SnCaKRbO₄ in No. 10, under biaxial strain of +3% in the (001) plane, other dimensions fixed
functional: PBEsol+D3
strain energy: 18.07 meV/atom
mean in-plane stress σ∥ (positive = tensile): 6.053 GPa

CdSrSi in No. 194, constrained to the SrAgSi lattice
functional: GGA-PBEsol
frequency of the lowest Γ-point optical mode (negative values denote imaginary frequencies): 71.13 cm-1
ab-plane electron-phonon resistivity at 300 K: 65.78 μΩ cm
λ: 0.633

AlCaBa₂ in No. 99
functional: MACE-MPA-0 (machine-learned potential)
cell volume per atom: 43.0 Å³/atom

Ga₅N₄As in No. 44
functional: LDA
D(E) averaged from about 0.2 eV below to about 0.2 eV above EF: 0.060 states/eV per atom